Computed values

HfIrSn, thin film exposing the (110) face, around 9 Å in thickness | LDA | N(E) within ~0.2 eV of E$_{F}$ 0.954 states/eV per atom
Zr$_{3}$PtPd$_{2}$Zn$_{3}$ [No. 189] | r2SCAN | N(E) within ~0.2 eV of E$_{F}$ 0.653 states/eV per atom
CaInF6 [Fm-3m] | r2SCAN+D3(BJ) | N(E) within ~0.2 eV of E$_{F}$ 1.758 states/eV per atom
ZrPdIn$_{2}$ [No. 63], (010) face, 10.4-Å-thick slab | LDA | N(E) within ~0.2 eV of E$_{F}$ 0.605 states/eV per atom
Ni$_{8}$N [No. 225], (111) face, 4.1-Å-thick slab | PBEsol | N(E) within ~0.2 eV of E$_{F}$ 1.707 states/eV per atom
Rh$_{2}$AgSi [No. 123], (110) face, 4.0-Å-thick slab | PBEsol | N(E) within ~0.2 eV of E$_{F}$ 0.960 states/eV per atom
Ca$_{3}$InO [No. 194] | PBEsol | N(E) within ~0.2 eV of E$_{F}$ 0.755 states/eV per atom | VRH shear modulus G 15.94 GPa | aggregate Young's modulus Y (VRH) 42.62 GPa | single-crystal elastic constant C11 86.90 GPa | single-crystal elastic constant C12 30.58 GPa | single-crystal elastic constant C13 11.17 GPa
CoCuSn$_{4}$ [No. 166] | HSE06 | N(E) within ~0.2 eV of E$_{F}$ 0.324 states/eV per atom
SrMnRhGe$_{2}$, thin film exposing the (100) face, t ≈ 8 Å, outermost Mn atoms replaced with Cu | HISS | N(E) within ~0.2 eV of E$_{F}$ 0.311 states/eV per atom | electron spin polarization in an energy window around E$_{F}$ 16.85 % | highest spin moment of any atom 4.056 μ_B
Zr$_{4}$GaSi, thin film exposing the (101) face, ~8 Å thick, indexed on the ordered crystal's axes, outermost Ga replaced by Cd | r2SCAN | N(E) within ~0.2 eV of E$_{F}$ 0.927 states/eV per atom
BaNiSi [P4/nmm], (100) surface, 6.0 Å film | PBEsol | N(E) within ~0.2 eV of E$_{F}$ 0.856 states/eV per atom
Nb$_{2}$W$_{3}$Mo$_{4}$ [No. 164], (11-20) face, 6.7-Å-thick slab | HSEsol | N(E) within ~0.2 eV of E$_{F}$ 0.696 states/eV per atom
MgRhCuSn [F-43m], (110) surface, 11.1 Å film | vdW-DF-cx | N(E) within ~0.2 eV of E$_{F}$ 0.431 states/eV per atom
InSnBi, thin film exposing the (100) face, t ≈ 9 Å, outermost In atoms replaced with Hg | HSE06 | N(E) within ~0.2 eV of E$_{F}$ 0.389 states/eV per atom
BaPdZnAl [No. 160], (11-20) face, 10.9-Å-thick slab | HSE06 | N(E) within ~0.2 eV of E$_{F}$ 0.548 states/eV per atom
HfZr$_{2}$Cu [No. 123], (110) face, 11.1-Å-thick slab | r2SCAN+D3(BJ)-ATM+SOC | N(E) within ~0.2 eV of E$_{F}$ 1.187 states/eV per atom
RuCuO4, (010) film, about 9 Å thick ({100} on the underlying tetragonal axes), with S for the outermost O | LDA | N(E) within ~0.2 eV of E$_{F}$ 0.535 states/eV per atom
Ca$_{2}$PtAu [No. 123] | r2SCAN+SOC (remark: doubtful) | N(E) within ~0.2 eV of E$_{F}$ 0.430 states/eV per atom
YScAgCu [No. 99], (110) face, 4.8-Å-thick slab | PBEsol | N(E) within ~0.2 eV of E$_{F}$ 1.130 states/eV per atom
La$_{3}$Ni$_{4}$Ga$_{2}$ [No. 12], (010) face, 4.2-Å-thick slab | LDA | N(E) within ~0.2 eV of E$_{F}$ 0.791 states/eV per atom
LaPtAs [No. 187], (11-20) face, 8.7-Å-thick slab | PBEsol | N(E) within ~0.2 eV of E$_{F}$ 0.422 states/eV per atom
Mg$_{2}$Rh [No. 189] | HSE06 | N(E) within ~0.2 eV of E$_{F}$ 0.267 states/eV per atom
Ti$_{4}$Nb$_{2}$Mo [No. 2], (001) face, 18.1-Å-thick slab | r2SCAN | N(E) within ~0.2 eV of E$_{F}$ 1.308 states/eV per atom
Ti$_{3}$MoN$_{2}$ [No. 12], (100) face, 4.2-Å-thick slab | PBEsol | N(E) within ~0.2 eV of E$_{F}$ 1.005 states/eV per atom
MgAg$_{3}$ [No. 194], (0001) face, 4.7-Å-thick slab | PBEsol | N(E) within ~0.2 eV of E$_{F}$ 0.392 states/eV per atom
Y$_{8}$RuCu$_{2}$, thin film exposing the (110) face, ≈10-Å-thick layer, indices in the ordered crystal's lattice basis | PBEsol | N(E) within ~0.2 eV of E$_{F}$ 1.215 states/eV per atom
Zr$_{6}$PdSe$_{2}$ [No. 189], (10-10) face, 6.4-Å-thick slab | r2SCAN | N(E) within ~0.2 eV of E$_{F}$ 1.397 states/eV per atom
Mo$_{2}$SeTe$_{3}$ [No. 6], nanosheet, number of layers: 3 | LDA | N(E) within ~0.2 eV of E$_{F}$ 0.293 states/eV per atom
ZrIr$_{2}$Si [No. 63], (001) face, 13.8-Å-thick slab | v2-sregTM | N(E) within ~0.2 eV of E$_{F}$ 0.670 states/eV per atom
Sr2Ag [I4/mcm], (101) surface, 13.2 Å film | HSE12s | N(E) within ~0.2 eV of E$_{F}$ 0.731 states/eV per atom
HfV$_{3}$C$_{4}$ [No. 166] | PBEsol | N(E) within ~0.2 eV of E$_{F}$ 0.475 states/eV per atom | VRH shear modulus G 206.7 GPa | aggregate Young's modulus Y (VRH) 504.6 GPa | single-crystal elastic constant C11 559.7 GPa | single-crystal elastic constant C12 148.6 GPa | single-crystal elastic constant C13 189.4 GPa
ScNi$_{2}$Ge$_{2}$ [No. 139], (100) face, 3.9-Å-thick slab | vdW-DF-C09 | N(E) within ~0.2 eV of E$_{F}$ 0.644 states/eV per atom